First-principles data

When an yttrium-on-cerium substitution (YCe) in ceria (CeO₂) (chemical potentials referenced to the elemental phases) is calculated with r2SCAN with HSE06 band edges (remark: not checked against measurements), the energy of defect formation with the Fermi level at the gap centre is 1.29 eV and the stable charge state q at midgap EF is -1 e. We ran rev-vdW-DF2 with HSE06 band edges on substitutional germanium (GeC) in carbon (C) (space group Fd3̄m, no. 227) (chemical potentials referenced to the elemental phases) (remark: not converged with the cell's size; not checked against measurements) and found that its energy of defect formation with the Fermi level at the gap centre is 6.99 eV and its stable charge state q at midgap EF is 0.00 e. When a copper-on-lithium substitution (CuLi) in LiNbO3-type lithium tantalate (chemical potentials referenced to the elemental phases) is calculated with HSE06 (remark: not checked against measurements), the energy of defect formation with the Fermi level at the gap centre is 3.03 eV, the stable charge state q at midgap EF is 1 e, the E_f(q = +4, EF = E_VBM) is -1.84 eV, the E_f(q = +2, EF = E_VBM) is -1.18 eV, the E_f(q = +1, EF = E_VBM) is 0.29 eV and the E_f(q = 0, EF = E_VBM) is 3.39 eV. We ran r2SCAN with HSE06 band edges on carbon in an interstitial position (Cᵢ) in monoclinic hafnium oxide (chemical potentials referenced to the elemental phases) (remark: a lower state may be missing; not checked against measurements) and found that its energy of defect formation with the Fermi level at the gap centre is 4.73 eV and its stable charge state q at midgap EF is 2 e.